First-principles data

PET-MAD-S 1.6 (machine-learned potential) gives hexagonal Mg3AgAl3Ge2 in P-62m, hexagonal a shear modulus (Hill average) of 30.32 GPa, a Young's modulus (Hill average) of 79.30 GPa, an elastic constant C11 of 106.2 GPa, an elastic constant C12 of 54.11 GPa, an elastic constant C13 of 41.35 GPa and an elastic constant C33 of 132.7 GPa.

HSE06 predicts that cubic FeCo2Ga in Fm-3m, cubic (+1.5% strain along the [111] axis, no transverse cell relaxation) has a lowest optical phonon at the zone centre (negative if imaginary) of 193.5 cm⁻¹.